Computed values

crystal  space group  system  method  remark  result
orthorhombic Al2 Ba1 S2 Se2  #66  -  WC  doubtful: it includes the strain energy of another functional's geometry  formation energy -1.40 eV per atom
rhombohedral Ca1 Sn2  #166  Cd_Sn defect (6-fold site), 1 in 16  DFT (PBEsol)  -  substitutional energy 0.27 eV